| Formula | Symmetry | System | Theory | Remark | Result |
|---|---|---|---|---|---|
| monoclinic hafnium oxide | - | Ca replacing Hf next to interstitial H, total magnetization (μB): 0 for q = +1, 1 for q = 0, metastable minimum for q = 0 | DD-r2SCAN | one charge is never the lowest (negative U); from an extrapolated curve; such values missed their lab check | energy released on relaxing charge state +1 from the equilibrium geometry of charge state 0 to its own 3.46 eV |
| alpha-alumina | R3̄c | Al self-interstitial, total magnetization (μB): 0 for q = -1, 1 for q = -2, metastable minimum for q = -1 | HISS | a lower electronic state was found; such values missed their lab check | energy released on relaxing charge state -1 from the equilibrium geometry of charge state -2 to its own 2.13 eV; Huang-Rhys parameter for charge state -1, from the relaxed geometry of charge state -2 44; effective phonon energy at charge -1, -1/-2 configuration coordinate 43 meV; effective phonon energy at charge -2, -1/-2 configuration coordinate 52 meV; luminescence band width at 0 K for capture of a hole by the defect with charge -2 0.66 eV |
| wurtzite gallium nitride | - | As replacing N next to a N self-interstitial, M_tot = 1 μ_B at q = 0, M_tot = 0 μ_B at q = -1 | HISS | the pair isn't bound at some charges; such values missed their lab check | energy released on relaxing charge state 0 from the equilibrium geometry of charge state -1 to its own 0.65 eV; Huang-Rhys parameter for charge state 0, from the relaxed geometry of charge state -1 21; effective phonon energy at charge 0, 0/-1 configuration coordinate 27 meV; energy released on relaxing charge state -1 from the equilibrium geometry of charge state 0 to its own 0.56 eV; Huang-Rhys parameter for charge state -1, from the relaxed geometry of charge state 0 18; effective phonon energy at charge -1, 0/-1 configuration coordinate 26 meV |
| 4H-SiC | P63mc | F on C's site next to a vacancy of C, on the quasi-cubic site of C and the quasi-cubic site of C, net spin 0 μB at charge +1 and 1 μB at charge 0, in a metastable form at charge +1 | HISS | such values missed their lab check | energy released on relaxing charge state +1 from the equilibrium geometry of charge state 0 to its own 0.78 eV; energy released on relaxing charge state 0 from the equilibrium geometry of charge state +1 to its own 0.67 eV |
| cubic Y2O3 | Ia-3 | Ca on Y's site, on the Y site with 6 O neighbours at a mean 2.28 Å, net spin 2 μB at charge +1 and 1 μB at charge 0 | HSE06 | the same atoms are lower as another defect; from an extrapolated curve; such values missed their lab check | energy released on relaxing charge state +1 from the equilibrium geometry of charge state 0 to its own 1.00 eV; Huang-Rhys parameter for charge state +1, from the relaxed geometry of charge state 0 28 |
| m-zirconia | - | Ir replacing Zr, M_tot = 1 μ_B at q = 0, M_tot = 0 μ_B at q = -1 | DD-r2SCAN | such values missed their lab check | energy released on relaxing charge state 0 from the equilibrium geometry of charge state -1 to its own 0.84 eV; Huang-Rhys parameter for charge state 0, from the relaxed geometry of charge state -1 15; effective phonon energy at charge 0, 0/-1 configuration coordinate 47 meV; energy released on relaxing charge state -1 from the equilibrium geometry of charge state 0 to its own 0.84 eV; Huang-Rhys parameter for charge state -1, from the relaxed geometry of charge state 0 16; effective phonon energy at charge -1, 0/-1 configuration coordinate 45 meV |
| HZO | Pc | O-site vacancy next to interstitial H, O site, CN = 2 Hf + 1 Zr, ⟨d⟩ = 2.11 Å, M = 1 μB (q = +2) and 0 μB (q = +1), metastable geometry for q = +1 | HISS | one charge is never the lowest (negative U); the pair isn't bound at some charges; such values missed their lab check | energy released on relaxing charge state +2 from the equilibrium geometry of charge state +1 to its own 1.04 eV; Huang-Rhys parameter for charge state +2, from the relaxed geometry of charge state +1 31; effective phonon energy at charge +2, +2/+1 configuration coordinate 27 meV; energy released on relaxing charge state +1 from the equilibrium geometry of charge state +2 to its own 0.95 eV; Huang-Rhys parameter for charge state +1, from the relaxed geometry of charge state +2 29; effective phonon energy at charge +1, +2/+1 configuration coordinate 26 meV |
| ZB gallium arsenide | - | Si replacing As next to an As-site vacancy, M_tot = 1 μ_B at q = +1, M_tot = 0 μ_B at q = 0 | r2SCAN | one charge is never the lowest (negative U); one charge would lose its carrier to a band; such values missed their lab check | energy released on relaxing charge state 0 from the equilibrium geometry of charge state +1 to its own 0.60 eV |
| alpha-quartz silica | P3₂21 | Ag replacing Si, M_tot = 2 μ_B at q = +1, M_tot = 1 μ_B at q = 0 | DD-r2SCAN | the same atoms are lower as another defect; such values missed their lab check | energy released on relaxing charge state +1 from the equilibrium geometry of charge state 0 to its own 1.14 eV; Huang-Rhys parameter for charge state +1, from the relaxed geometry of charge state 0 38; effective phonon energy at charge +1, +1/0 configuration coordinate 23 meV; energy released on relaxing charge state 0 from the equilibrium geometry of charge state +1 to its own 1.39 eV; Huang-Rhys parameter for charge state 0, from the relaxed geometry of charge state +1 44; effective phonon energy at charge 0, +1/0 configuration coordinate 25 meV |